Calculated properties

Task: estimate the PBEsol on HSE06 geometries result for Ti incorporated on the Hf sublattice paired with Y incorporated on the Hf sublattice in ordered Hf0.5Zr0.5O2 (Pc, No. 7) (polar orthorhombic phase, Hf and Zr in alternate (001) planes, charge 0, spin 1/2, about C1 symmetry, nucleus: Zr with 7 O at 2.03 to 2.25 Å, 3.18 Å from the atom with the most spin) (remark: hardly checked against measurements for such a metal; a lower, rearranged state exists; the isotropic part lacks core polarization).
Answer: ⁹¹Zr anisotropic hyperfine coupling constant b (A∥ = a + 2b) -0.41 MHz